With r2SCAN+rVV10 with HSE06 band edges, we obtain for a zirconium diboride (10-11) [P6/mmm] contact on barium chloride (001) [Pnma] (remark: this method failed a lab check: a barrier's change between two metals on one substrate) an E<sub>c</sub> − E<sub>F</sub> at the interface of 1.43 eV and an E<sub>F</sub> − E<sub>v</sub> at the interface of 4.82 eV.
Calculations on Cu<sub>3</sub>Au(111) on top of scheelite-structured calcium tungstate (001) with r2SCAN+rVV10 with HSE06 band edges yield an E<sub>c</sub> − E<sub>F</sub> at the interface of 1.55 eV.
With r2SCAN+rVV10 with HSE06 band edges, we obtain for a platinum digermanide (110) [Pnnm] contact on beryllium sulfide (110) [F-43m] (remark: this method failed a lab check: a barrier's change between two metals on one substrate) an E<sub>c</sub> − E<sub>F</sub> at the interface of 1.82 eV and an E<sub>F</sub> − E<sub>v</sub> at the interface of 2.26 eV.
Calculations on a tin(100) [I4<sub>1</sub>/amd] contact on ScPtSb(110) [F-43m] with r2SCAN+rVV10 with HSE06 band edges (remark: this method failed a lab check: a barrier's change between two metals on one substrate) yield an E<sub>c</sub> − E<sub>F</sub> at the interface of 0.837 eV and an E<sub>F</sub> − E<sub>v</sub> at the interface of -0.0602 eV.
Experiment gives Tm on GaAs a Schottky barrier for electrons of 0.72 eV (film, 1e+16 carriers per cm³, MOCVD-grown GaAs, metal deposited in UHV, I-V). Calculations on P63/mmc Tm(10-10) on F-43m GaAs(110) with r2SCAN+rVV10 with HSE06 band edges (remark: this method failed a lab check: a barrier's change between two metals on one substrate; 4f levels left out) yield an E<sub>c</sub> − E<sub>F</sub> at the interface of 0.706 eV and an E<sub>F</sub> − E<sub>v</sub> at the interface of 0.600 eV.
With r2SCAN+rVV10 with HSE06 band edges, we obtain for the nickel disilicide (110)–single-layer molybdenum diselenide interface (remark: this method failed a lab check: a barrier's change between two contacts, against spectra) an E<sub>c</sub> − E<sub>F</sub> at the interface of 0.980 eV and an E<sub>F</sub> − E<sub>v</sub> at the interface of 0.825 eV.
Calculations on a molybdenum disilicide (101) [I4/mmm] contact on lanthanum oxytelluride (101) [I4/mmm] with r2SCAN+rVV10 with HSE06 band edges (remark: this method failed a lab check: a barrier's change between two metals on one substrate) yield an E<sub>c</sub> − E<sub>F</sub> at the interface of 2.67 eV and an E<sub>F</sub> − E<sub>v</sub> at the interface of -0.0493 eV.
With r2SCAN+rVV10 with HSE06 band edges, we obtain for a trititanium aluminide (0001) [P6<sub>3</sub>/mmc] contact on magnesium aluminate (111) [Fd-3m] (remark: this method failed a lab check: a barrier's change between two metals on one substrate) an E<sub>c</sub> − E<sub>F</sub> at the interface of 2.26 eV and an E<sub>F</sub> − E<sub>v</sub> at the interface of 5.01 eV.